## cubic BiCo4Mn4Sb3 (space group P-43m, #215)
AM05 results
density of states within about 0.4 eV of the Fermi level: 0.693 states/eV per atom
spin polarisation near the Fermi level: 66.19 %
largest spin moment on one atom: 3.164 μB

## tetragonal AlLi2F5 (space group P4/mmm, #123)
PET-MAD-S 1.6+D3(BJ) (machine-learned potential) results
remark: doubtful: the cell is unstable against strain in DFT
elastic constant C11: 92.57 GPa
elastic constant C12: 3.76 GPa
elastic constant C13: 5.85 GPa
elastic constant C33: 201.2 GPa
elastic constant C44: -66.11 GPa

## D022 Ni3V, -0.8% uniaxial strain parallel to [001]
PBEsol results
remark: without LO-TO splitting
top optical phonon: 277 cm-1

## MnSiO3 (space group Pmma), on the lattice of CuSiO3
r²SCAN results
net moment: 1.00 μB/atom

## cubic ordered MgS0.25Se0.75 (space group Pm-3m, #221)
HSE06 results
calculated smallest direct gap: 2.800 eV

## tetragonal Al5PtNi4 (space group P4/mmm, #123)
MACE-MPA-0 (machine-learned potential) results
elastic constant C44: 103.0 GPa
Poisson's ratio (Hill average): 0.346

## tetragonal Ga6PdNd (space group P4/mmm, #123)
PBEsol results
density: 7.576 g/cm³
mean distance to the nearest neighbour: 2.595 Å
lattice constant a: 4.313 Å
lattice constant c: 7.882 Å
mean distance from the Nd site to its 16 nearest neighbours: 3.317 Å

## hexagonal Y2MgN (space group P63/mmc, #194)
r²SCAN results
calculated band gap: 0.00 eV

## tetragonal Sc3S4 (space group I4/mmm, #139), ε_biax = +1.6% in the (100) plane
r²SCAN results
density of states within about 0.2 eV of the Fermi level: 0.284 states/eV per atom
energy relative to the unstrained cell: 6.657 meV/atom
mean in-plane stress, positive in tension: 3.221 GPa

## rhombohedral Ga2AsTe (space group R-3m, #166)
r²SCAN results
density: 6.527 g/cm³
mean distance to the nearest neighbour: 2.736 Å
lattice constant a: 3.936 Å
lattice constant c: 19.46 Å
mean distance from the Ga site to its 6 nearest neighbours: 2.797 Å

## cubic SnCo4Zr (space group F-43m, #216)
PBEsol+DMFT results
largest lasting moment of a d shell in the paramagnet: 0.429 μB
largest instantaneous moment of a d shell: 1.500 μB
mass enhancement of the quasiparticles: 1.684

## orthorhombic Ta4Ti2ZrHfGe4 (space group Amm2, #38)
GAM results
remark: doubtful: the cell and its end members may not have kept one structure
energy of mixing from HfTiTa2Ge2 and ZrTiTa2Ge2 in the I4mm structure: 0.333 meV/atom